| compound | system | functional | remark | nuclear quadrupole coupling constant C_Q of ⁷¹Ga [MHz] | asymmetry parameter η of the electric field gradient tensor |
|---|---|---|---|---|---|
| low-density a-InGaZnO4 (ρ = 5.53 g/cm³) | Ga atom (bonded to 4 O; 3.21 Å from the defect) at an O vacancy (charge +2; the missing O was bonded to 2 In and 1 Ga; nearest metals In at 2.1 Å, In at 2.5 Å, Ga at 2.6 Å, Ga at 3.2 Å and Zn at 3.6 Å) | r²SCAN | such values missed their lab check; a learned potential made the glass; includes a lasting rearrangement of the glass | 21.2 | 0.34 |